Compound	Space group	Case	Theory	Remark	Result
Al1 N8 Sc1 Y6	C2/m	-	DFT-LDA	-	atomic volume 12.9 Å³/atom
Mg1 O4 Pt1 Ti1	Imma	ε_[001] = +2%, uniaxial	GGA-PBEsol	-	strain-induced change in total energy 1.302 meV/atom; uniaxial tensile stress (negative in compression) 1.914 GPa
Ag1 Al1 Co1	P3m1	biaxial ε∥ = +2.4%, (0001) plane	DFT-LDA	-	D(E) averaged from about 0.2 eV below to about 0.2 eV above EF 0.803 states/eV per atom; average Fermi velocity 3.070 10⁵ m/s; spin polarization ratio near the Fermi energy -42.30 %; largest atomic spin magnetic moment 0.963 Bohr magnetons
Al2 Ga1 In2 P5	Cm	-	PET-MAD-S 1.6 (machine-learned potential)	-	θD^el 381.4 K
Ge5 Si1 Sn2	R3m	biaxial ε∥ = -3%, (0001) plane	GGA-PBEsol	-	lattice parameter a 3.993 angstrom; c lattice constant 42.08 angstrom; density ρ 5.390 g/cc; mean nearest-neighbor separation 2.484 angstrom; min. Sn–1NN distance 2.579 angstrom; maximum first-shell Sn–neighbour separation r_max 2.729 angstrom
Bi1 La2 Pd2	P4/mbm	-	GGA-PBEsol	without LO-TO splitting	highest phonon wavenumber at q = 0 (without LO–TO splitting) 154 cm^-1
Sb1 Sn1	P4/mmm	-	r²SCAN	-	D(E) averaged from about 0.2 eV below to about 0.2 eV above EF 0.520 states/eV per atom
Mo1 Ru1	P3m1	in the unit cell of RuNi	GGA-PBEsol	-	D(E) averaged from about 0.2 eV below to about 0.2 eV above EF 0.876 states/eV per atom
orthorhombic SiS₂	-	at p = 2 GPa	PBE+D3(BJ)	-	maximum first-shell Si–neighbour separation r_max 2.131 angstrom; ΔV/V0 -9.934 %
S1 Se1 Zr1	-	2D sheet, biaxial in-plane strain ε = +1%	DFT-LDA	-	lowest zone-center optical phonon frequency (negative if imaginary) 115.8 cm^-1
Ag4 Al5 Cu1	P6̄m2	at p = 4.5 GPa	AM05	-	D(E) averaged from about 0.2 eV below to about 0.2 eV above EF 0.241 states/eV per atom
Hg1 N2 Si1	P6̄m2	-	PBE+D3(BJ)	-	N(EF) 0.463 states/eV per atom; average Fermi velocity 4.017 10⁵ m/s